First-principles data

PBEsol gives the (010) surface of lautite (CuAsS) [Pnma] (3.8 Å thick layer) an IP of 5.04 eV.

SCAN gives a freestanding sheet of indium(I) bromide [Cmcm] (2-layer stack) an IP of 4.69 eV.

HSE06 predicts that the (110) surface of α-cesium chloride (14.1 Å thick layer) has an IP of 6.34 eV. In experiments on CsCl (Pm-3m), the ionisation energy is 7.71 eV (photoelectric threshold).

PBEsol gives the (110) surface of HfSnS4 [Imma] (7.7 Å thick layer) an IP of 6.18 eV.

PBEsol gives the (010) surface of Bi3SbSe3Te3 [Cm] (8.5 Å thick layer) an IP of 4.85 eV.

PBE predicts that the (11-20) surface of In2Al3P2As3 [R3m] (6.2 Å film) has an IP of 5.32 eV.

r²SCAN+D3(BJ) gives a freestanding sheet of Ga2TeSe [Cm] (2-layer stack) (remark: doubtful) an IP of 4.90 eV.

LDA predicts that a neutral P monovacancy in a sheet of iron phosphorus trisulfide (30-atom supercell) has an IP of 5.09 eV.

r²SCAN+D4 predicts that the (10-11) surface of SrZn2Sb2 [P-3m1] (13.8 Å thick layer) has an IP of 4.35 eV.

PBEsol predicts that the (100) surface of germanium diselenide [Fdd2] (12.7 Å thick layer) has an IP of 5.46 eV.

r2SCAN predicts that neutral Se on the Ge site (next to 2 S and 1 Se) in a sheet of Ge2SSe (32-atom supercell) (remark: doubtful) has an IP of 4.39 eV.

PBE+D4 gives the (001) surface of magnesia (8.5 Å thick layer) an IP of 5.19 eV. In experiments on MgO (Fm-3m), the ionisation energy is 6.7 eV (MIES).

PBEsol gives a (100) thin film of Ga2Al2P3Cl3 (slab thickness of about 10 Å, indexed in the ordered cell, P atoms nearest the surface replaced with As) an IP of 5.36 eV.

PBE predicts that the (0001) surface of alpha-quartz silicon dioxide (5.5 Å thick layer) has an IP of 8.32 eV. As measured, SiO2 (amorphous) has an ionisation energy of 9.4 eV.

PBEsol predicts that the (110) surface of Mg2CdO3 [I4/mmm] (8.9 Å thick layer) has an IP of 4.64 eV.

PBEsol predicts that the (001) surface of Pb2SeTe [P-1] (14.5 Å film) has an IP of 4.13 eV.

PBEsol predicts that the (100) surface of Ta2O5 [Pmmn] (3.8 Å film) has an IP of 6.77 eV.

optB86b-vdW predicts that a freestanding sheet of alpha-stannous oxide [P4/nmm] (4-layer stack) has an IP of 4.38 eV. Measurements on SnO (P4/nmm) find an ionisation energy of 4.65 eV (film, p-type, measured in air, photoelectron spectroscopy in air).

HSE06@PBE gives a freestanding sheet of Sn3SSe5 (remark: doubtful) an IP of 6.66 eV.

PBE gives the (11-20) surface of ZnInAlO4 [R3m] (8.2 Å thick layer) an IP of 6.05 eV.

PBE predicts that the (11-20) surface of CdHgSe2 [P3m1] (6.6 Å film) has an IP of 5.70 eV.

PBE predicts that the (110) surface of tetragonal SiS2 [I-42d] (13.4 Å film) has an IP of 6.77 eV.

PBE+D3 gives the (100) surface of Ga4AlP5 [Imm2] (7.8 Å film) an IP of 5.46 eV.

PBE gives the (001) surface of aluminum nitride [Fm-3m] (6.1 Å thick layer) an IP of 4.89 eV. In experiments on AlN (P63mc), the ionisation energy is 9.5 eV (air-exposed epitaxial film, unchanged after sputter and anneal, synchrotron ARUPS).

PBE gives the (010) surface of Pb2TiSnO6 [Amm2] (4.0 Å thick layer) an IP of 5.15 eV.

LDA predicts that the (010) surface of GeSi2N4 [P2_1/m] (7.4 Å thick layer) has an IP of 6.07 eV.

PBE predicts that a freestanding sheet of BiSbTe3 has an IP of 5.21 eV.

LDA predicts that a sheet of Ga2SeS [R3m] (1 layer) (remark: doubtful) has an IP of 6.16 eV.

HSE06@PBE predicts that the (11-20) surface of MgZnO2 [R-3m] (8.9 Å film) has an IP of 6.19 eV.

PBE gives the (10-10) surface of wurtzite InN [P63mc] (12.4 Å film) an IP of 5.13 eV.

HSE06@PBE gives the (110) surface of cubic BAs [F-43m] (15.3 Å film) an IP of 5.43 eV.

PBEsol+D3(BJ) predicts that the (001) surface of LiBeAs [P4/nmm] (18.2 Å thick layer) has an IP of 3.13 eV.